pre-reaction complex of the gas-phase protolysis TaBr5 + HN(CH3)2 → Ta(N(CH3)2)Br4 + HBr, S = 0; PBE0-D3(BJ)//ωB97X-D3(BJ) (remark: not checked against measurements); H − H(separated reactants) at 298 K -118.7 kJ/mol